Simulation summary

PET-OMat-S (machine-learned potential) run on CuHf [Pm-3m, no. 221] finished: arithmetic mean of the Voigt and Reuss shear moduli = 29.03 GPa, isotropic Young's modulus in the Voigt–Reuss–Hill (VRH) scheme = 80.78 GPa, elastic stiffness coefficient c11 = 143.1 GPa, elastic stiffness coefficient c12 = 114.5 GPa, elastic stiffness coefficient c44 = 46.50 GPa, isotropic Poisson ratio (VRH) = 0.392
r2SCAN run on Pb5CdSn2S8 [Cm, no. 8], constrained to the Pb5CdSn2Se8 lattice finished: average nearest-neighbour interatomic distance = 2.681 Å, mean S-site bond distance (CN = 6) = 3.070 Å
PET-OMat-S (machine-learned potential) run on Ca2MgCu4Ga3 [P-4m2, no. 115] finished: V/N = 18.6 A^3/atom
HSE06 run on GaB4As3PSb [P1, no. 1], under an applied pressure of 6 GPa finished: calculated Eg (direct) = 2.353 eV, directional harmonic mean hole mass ⟨1/mh*⟩⁻¹ = 0.235 m_e